{"formula": "Y3Zr9Pt9Au3Sb14As2", "sg": "R3", "xc": "HSE", "calculated Eg (direct) [eV]": 1.19, "calculated Eg^SOC [eV]": 1.00}
{"formula": "SrMo2O4", "sg": "P-1", "xc": "HSE", "mean atomic volume [Å^3/atom]": 12.8}
{"formula": "InGeSiP", "sg": "Pmc21", "xc": "DD-RSH-CAM with spin-orbit coupling", "calculated minimum direct energy gap less the fundamental gap with the dielectric-dependent range-separated hybrid DD-RSH-CAM [eV]": 0.00}
{"formula": "ilmenite-type potassium metaantimonate", "case": "(0001) face", "xc": "r2SCAN+rVV10", "VBM depth below vacuum [eV]": 4.18}